Computed values

AgHg2BS4 in Pmn21, hydrogen at an interstitial site (H_i), at the chemical potential limit most favorable to the defect by r2SCAN with HSE06 band edges -> defect formation energy at mid-gap 0.75 eV
Rb2NaAl6F21 in C2, rubidium-site barium (BaRb) by r2SCAN with HSE06 band edges (remark: further charges may be stable; By its imaginary polar vibration the perfect crystal would distort at 0 K, and these numbers are for the undistorted form) -> zero-phonon transition energy for hole capture by the q = 0 defect 8.31 eV, Franck-Condon shift dFC for capture of a hole by a center of charge 0 1.17 eV, mean energy of the phonons coupled to hole capture by a centre of charge 0 48 meV, lower bound on the Huang–Rhys factor S for hole capture in charge state 0 24.2, ΔEb (classical, nonradiative hole capture, q = 0) 10.90 eV, peak emission energy Eem for hole capture at charge 0 (if radiative) 7.14 eV
MgAu2F8 in P21/c, fluorine vacancy (VF), Wyckoff 4e, x = 0.43, y = 0.7, z = 0.28 by r2SCAN with HSE06 band edges -> unpaired electron number in the q = +1 state 0.00, unpaired electron number in the q = 0 state 1, unpaired electron number in the q = -1 state 0.00
Mg3Sb2 in P-3m1, Al on Mg's site, site 2d at 1/3 2/3 0.37, in the growth that favours it most by r2SCAN+rVV10 with HSE06 band edges -> defect formation energy at mid-gap 0.33 eV
V2O5 in Pnma, hydrogen at an interstitial site (H_i), chemical potentials set by the host's decomposition products by r2SCAN+rVV10 with HSE06 band edges -> defect formation energy at mid-gap -0.63 eV
ZrSiO4 in I41/amd, yttrium–nitrogen defect pair (YZr–NO) by HSE (remark: N_O–Y_Zr(+4) may not be converged; the host may rearrange around N_O–Y_Zr(+4); shallow levels aren't counted) -> highest stable charge state q_max 4 e
Sc2AsS in R-3m, (10-11) surface, top layer a half layer of S, then Sc by r²SCAN -> WF 3.79 eV
Ba7SrPd3 in Cm, (11-1) surface, top layer 2 Ba, then 2 Pd by r2SCAN+rVV10 -> WF 2.36 eV
Mo in Im-3m, He migration by the interstitial mechanism, bcc by r²SCAN -> Em (3D) 0.06 eV
GaxIn1−xTaO4 (x = 0.1) in P2/c, substitutionally disordered alloy by HSE -> calculated SOC-corrected band gap 5.30 eV, calculated direct gap Eg^dir 5.59 eV, calculated band-gap bowing 0.07 eV
Ag2InAlO4 in P-3m1, electron trapped by its own lattice distortion by r²SCAN (remark: no self-trapped carrier was found) -> trapping energy E_trap 0.00 eV
CaAu3Ga in Pa-3, Cu in dilute solid solution by r²SCAN (remark: it replaces Ga; with a chemical potential of -0.59 eV for the replaced atom) -> dissolution energy from the elemental solute 0.15 eV
IrGe2 in C2/m, (010) surface, ending in IrGe2 over IrGe2 by r²SCAN -> outward shift δz of outer Ir atoms with respect to mid-slab -0.26 Å
ZrO2 in Pca21, zirconium vacancy (VZr) by HSE -> E(2+/1+) - E_VBM 0.57 eV, E_CBM - E(2+/1+) 4.93 eV, E(1+/0) - E_VBM 1.38 eV, E_CBM - E(1+/0) 4.13 eV, E(0/1-) - E_VBM 1.55 eV, E_CBM - E(0/1-) 3.96 eV
ScRh3C in Pm-3m, (110) surface, top layer ScRhC, then 2 Rh and, on the other side, top layer 2 Rh, then ScRhC by r²SCAN -> surface energy averaged over both terminations 2.30 J m⁻², tensile surface stress averaged over both faces and all in-plane directions 2.9 N/m
Mg6SnO8 in Fm-3m, hydrogen at an interstitial site (H_i), at the chemical potential limit most favorable to the defect by r2SCAN with HSE06 band edges (remark: further charges may be stable; The perfect crystal gains by a distortion that a defect or a carrier set off in another calculation, so it is probably unstable at 0 K, and these numbers are for the undistorted form) -> defect formation energy ΔHD,q (q = +1, EF = EV) -2.16 eV, defect formation energy ΔHD,q (q = -1, EF = EV) 7.82 eV